Calculated properties

| compound | space group | case | functional | remark | result |
|---|---|---|---|---|---|
| SrPtH4 | Immm | - | GGA-PBEsol | - | bulk modulus B 44 GPa |
| Hf3Nb3Ge2Si | P-62m | - | SevenNet-0 (machine-learned potential) | - | C44 39.07 GPa; Hill-averaged Poisson ratio 0.381; longitudinal sound speed in the polycrystalline material 4.590 km/s; transverse sound velocity vt of the polycrystalline aggregate 2.013 km/s; θD^el 257.6 K |
| zirconium molybdenum phosphide ZrMo6P4 | P-6m2 | with the lattice vectors of ZrFe6P4 | r²SCAN | - | DOS within ~0.4 eV of EF 0.617 states/eV per atom |
| VFeCoAu intermetallic | Pmmm | - | GGA-PBEsol | doubtful | formation enthalpy -0.01 eV atom⁻¹ |
| Sr2FeAsO6 | I4/m | antiferromagnetic order between adjacent (001) planes | GGA-PBEsol | - | E_onset (α = 10 μm⁻¹) 1.804 eV; reflectance R at λ = 589 nm 36.19 %; index of refraction at 589 nm 3.246; extinction coefficient κ (λ = 589 nm) 1.524; index of refraction at 193 nm 2.126; extinction coefficient κ (λ = 193 nm) 0.223 |
| lead zirconium titanium oxide Pb3ZrTi2O9 | Pm | [001] axis strained by +2.4%, remaining dimensions unchanged | B3LYP | - | calculated VBM–CBM gap 3.79 eV |
| Ta4VW5 intermetallic | P4/mmm | - | r2SCAN+rVV10 | - | V/N 16.2 Å³ per atom |
| lead mercury telluride PbHgTe2 | C2/m | ordered, space group C2/m | r²SCAN | - | V/N 31.6 Å³ per atom |
| TaWNb2Si4Sb4 | I4mm | - | vdW-DF2 | - | DOS within ~0.4 eV of EF 0.426 states/eV per atom |
| Ag2CrS2F | P-3m1 | collinear uudd ordering | HSE | - | maximum local spin moment 2.974 μB; relative energy (ferromagnetic start = 0) 31.33 meV per Cr atom |
| C8H4Cr2S8P2 | Cmce | - | r2SCAN+rVV10 | - | reciprocal of the direction-averaged inverse hole effective mass 1.290 m_e |
| Cd5Mg3S7Te | Cm | - | SG4 | - | calculated Eg^dir 1.414 eV |